Task: estimate the HSE06 hybrid DFT result for RbMgTaO4 in P21/m.
Answer: computed minimum vertical gap between the valence and conduction bands 4.93 eV, mass density 5.39 g/cm³ and decomposition energy ΔE_d (compound minus competing phases) 63 meV per atom

Q: What does r²SCAN0 give for BaSiF6 in R-3m?
A: The computed minimum vertical gap between the valence and conduction bands is 11.67 eV, the mass density is 4.50 g/cm³ and the decomposition energy ΔE_d (compound minus competing phases) is -173 meV per atom.
In the lab, it shows a density of 4.279 g/cm³.

Q: What does HSE06 hybrid DFT give for PtTeCl in P-1?
A: The computed minimum vertical gap between the valence and conduction bands is 1.50 eV.

Q: What does HSE06 hybrid DFT give for Tl2PbTe2 in R3m?
A: The computed minimum vertical gap between the valence and conduction bands is 0.68 eV.

Task: estimate the r²SCAN+U result for FeAl3O6 in Pna21.
Answer: computed minimum vertical gap between the valence and conduction bands 3.08 eV

Q: What does HSE06 hybrid DFT give for cubic GeTe?
A: The computed minimum vertical gap between the valence and conduction bands is 0.49 eV.

Task: estimate the HSEsol result for SrHgO2 in P63/mmc.
Answer: computed minimum vertical gap between the valence and conduction bands 4.08 eV, mass density 6.76 g/cm³ and decomposition energy ΔE_d (compound minus competing phases) -168 meV per atom

Task: estimate the HSE06 hybrid DFT result for Ag3I2Br in P-3m1.
Answer: computed minimum vertical gap between the valence and conduction bands 2.14 eV

Q: What does r²SCANh give for BaBi2HfO6 in R3?
A: The computed minimum vertical gap between the valence and conduction bands is 3.82 eV, the mass density is 8.62 g/cm³ and the decomposition energy ΔE_d (compound minus competing phases) is 101 meV per atom.

Q: What does HSE06 hybrid DFT give for CaCdMn2O6 in Pmn21?
A: The computed minimum vertical gap between the valence and conduction bands is 2.12 eV.

Q: What does HSE06+D3 give for (C2H3N)2(Br2) in C2/m?
A: The computed minimum vertical gap between the valence and conduction bands is 4.12 eV and the mass density is 2.06 g/cm³.

Q: What does HSE06 hybrid DFT give for Bi2Ge2O7 in P-1?
A: The computed minimum vertical gap between the valence and conduction bands is 4.00 eV.